DFT results

Crystal & Functional & Remark & Result \\
\hline
a-(Bi$_2$O$_3$)$_{0.361}$(TiO$_2$)$_{0.408}$(SiO$_2$)$_{0.231}$ & r2SCAN+rVV10 & a learned potential made the glass & mass density ρ$_m$ 6.527 g/cc; Young's modulus 65.416 GPa; mean coordination of the cations 5.233; mean bond distance 2.112 Å; E$_{form}$ -2.301 eV per atom \\
amorphous Ge16Sb16Se68 & r2SCAN+rVV10 & a learned potential made the glass & dens. 4.56 g/cc \\
a-(In$_2$O$_3$)$_{0.399}$(SnO$_2$)$_{0.601}$ & r2SCAN+rVV10 & a learned potential made the glass & mass density ρ$_m$ 6.740 g/cc; Young's modulus 115.316 GPa; mean coordination of the cations 5.808; mean bond distance 2.121 Å; E$_{form}$ -1.771 eV per atom \\
a-Si$_{40}$Te$_{60}$ (at.%) & r2SCAN+rVV10 & a learned potential made the glass & dens. 4.27 g/cc \\